Simulation summary

Calculations on BaBi(PO4)2 [P-3] with r2SCAN shifted to the HSE06 gap yield a double refraction at long wavelengths of 0.301, a 589 nm birefringence of 0.573 and an absorption threshold for vertical transitions at α = 1 μm⁻¹ of 1.13 eV.